1. AlN(10-10) passivated with one NH2 group on every outermost Al and one H atom on every outermost N, band of the Al-N stretch of NH2 bonded to Al (mixed with the rock of NH2 bonded to Al; motion of the slab's own bonds; the higher in wavenumber of 2 such; one mode per cell) at the reacting site before the step N-H* + Hf(NMe2)4 → N-Hf(NMe2)3* + HNMe2, simulation cell of 0.9 nm²: r2SCAN+rVV10 (remark: not checked against measurements) infrared intensity (per cell, field normal to the surface) 33 km/mol
2. gaseous SF5Br, name: bromopentafluorosulfur: r2SCAN-D4//ωB97X-D3(BJ) (remark: not checked against measurements) vertical ionization energy 11.45 eV, vertical electron affinity 1.36 eV, adiabatic electron affinity 3.14 eV, anion vertical detachment energy 4.21 eV
3. amorphous MoO3 with an OH density of 4.1 nm⁻², as a model of native Mo oxide, tetrakis(dimethylamido)hafnium adsorbed on a full inhibitor layer of acetylacetone (enol) (bound by Hacac + OH* → C5H7O2* + H2O; 4.1 per nm²), less one molecule per cell,, supercell area of 1.46 nm²: rev-vdW-DF2//r2SCAN+rVV10 (remark: not checked against measurements; includes a rearrangement of the surface; one patch of a glass that a learned potential made; the inhibitor has turned some surface atoms into loose molecules, and may etch) molecular adsorption energy (negative if bound) -1.00 eV
4. gas-phase reaction P(OEt)3 → P(OH)(OEt)2 + C2H4: transition-state theory on r2SCAN-D4//PBE0-D3(BJ) (remark: not checked against measurements) log10 of the high-pressure rate constant in s⁻¹ (200 °C) -12.0, log10 of the high-pressure rate constant in s⁻¹ (300 °C) -7.5, log10 of the high-pressure rate constant in s⁻¹ (400 °C) -4.4
5. aqueous cleavage of the Si-N bond of Si(NH2)2F-NHSiH3 (a cluster model of silicon nitride) by NH2OH (by its O), plus 3 explicit H2O, etchant conc. 1 M, proceeding associatively on a path other than the lowest found: LC-ωPBE-D3(BJ)/SMD//B3LYP-D4 (remark: this method missed its lab check; ωB97M-V's Si-N barriers are far below those from measured etch rates) Gibbs energy barrier at 25 °C (largest rise from the reactants or any minimum reached first) 64.3 kJ/mol
6. an N vacancy near the interface of Si3N4 on the polar faces of Al0.25Ga0.75N, 1.2 Å into the amorphous Si3N4 from interface 1, the metal face, (0001), of Al0.25Ga0.75N against Si3N4, total charge +1, reaction: the N vacancy + H2 → 2 H on its cations: HISS (remark: one path at one site in one model; not checked against measurements) forward barrier 0.49 eV, reverse barrier 2.55 eV, reaction energy (final less initial state) -2.07 eV
7. breakup of surface-bound SiCl3 into an adsorbed SiCl2 fragment and one chlorine adatom on the scandium/silicon-terminated (010) face of ScSi (c the shortest axis, b the longest): rev-vdW-DF2 (remark: not checked against measurements; the program warned about an electronic state) reaction energy (each species adsorbed separately) -1.28 eV
8. Ni_Te point defect in suspended monolayer 2H-MoTe2: dielectric-dependent range-separated hybrid r2SCAN (remark: the defect holds the carrier little better than the perfect sheet does; a charge is only barely stable; such values missed their lab check) transition level above valence band (-1/-2) 1.81 eV, transition level below conduction band (-1/-2) 0.09 eV, transition level relative to the vacuum level (-1/-2) -3.59 eV